Calculated properties

* layered hexagonal (held flat) GaN with Be on 4.17% of the cation sites and Hf on 4.17% of the cation sites, stress-free, one quasi-random Ga44Be2Hf2N48 cell: HSE06 on r²SCAN+rVV10 geometries (remark: this method missed its lab check) computed band gap (counting any defect levels) 2.71 eV
* sphalerite-structure AlN:(In,Y) with 8.33 at.% In and 8.33 at.% Y relative to all cations, stress-free, one quasi-random Al40In4Y4N48 cell: HSE06 on r²SCAN+rVV10 geometries (remark: this method missed its lab check) computed band gap (counting any defect levels) 4.17 eV
* Sc/Cl co-doped o-Hf0.5Zr0.5O2 (nonpolar Pbcn, Sc on 6.25% of cation sites, Cl on 3.12% of anion sites), stress-free, one quasi-random Hf15Zr15Sc2O62Cl2 cell: HSE06 on r²SCAN+rVV10 geometries (remark: not checked against measurements) computed band gap (counting any defect levels) 6.04 eV
* B1-phase AlN with Fe occupying 16.7% of cation sites, stress-free, one quasi-random Al40Fe8N48 cell: HSE06 on r²SCAN+rVV10 geometries (remark: this method missed its lab check; an electronic state is unsure; a structure has almost no gap, so the k-mesh may be too coarse) computed band gap (counting any defect levels) 0.64 eV